First-principles data

At the scalar-relativistic Hartree-Fock level, the Te–Ir pair (neutral atoms, isolated) (lowest electronic state found, spin-unrestricted) (remark: unlike r2SCAN's) shows a net number of unpaired spins at a separation of 0.6 Å of 3, a net number of unpaired spins at a separation of 1.4 Å of 3 and a net number of unpaired spins at a separation of 1.8 Å of 3.
At the r2SCAN+rVV10 level, the etch step (*O)2SiF2 + HF(g) + H2O(g) → (*O)SiF3 + *OH + H2O(g) (HF breaking the Si-O back bond, with H2O as the proton's relay; once the site has reacted with 1 HF) on hydroxylated α-cristobalite SiO2(101) with 4.9 single silanols per nm² (1.63 nm² cell) (remark: the saddle may be that of another motion) shows a ZPE correction to the activation energy from the adsorbed state of 0.02 eV and a zero-point contribution to the energy of the transition state above the separated reactants of 0.20 eV.
According to LAK on r2SCAN geometries, an O atom (bonded to 1 In and 3 Zn; to 1 In and 2 Zn without the defect; 2.38 Å from the defect) at an O vacancy holding two H (charge 0; as two H on metals; the missing O was bonded to 1 In, 1 Ga and 1 Zn; nearest metals Ga at 1.8 Å, Zn at 2.2 Å, In at 2.3 Å, Zn at 2.8 Å and Ga at 3.6 Å) in amorphous InGaZnO4 (remark: such values missed their lab check; a learned potential made the glass; includes a lasting rearrangement of the glass) has an oxygen-17 quadrupolar coupling C_Q of -3.22 MHz.
According to transition-state theory on ωB97M-V//PBE0-D3(BJ), the gas-phase reaction Bi(OMe)3 → BiH(OMe)2 + HCHO (remark: not checked against measurements) has a log10 of the first-order rate coefficient at the high-pressure limit, in s⁻¹, at 200 °C of -6.0, a log10 of the first-order rate coefficient at the high-pressure limit, in s⁻¹, at 300 °C of -2.6 and a log10 of the first-order rate coefficient at the high-pressure limit, in s⁻¹, at 400 °C of -0.2.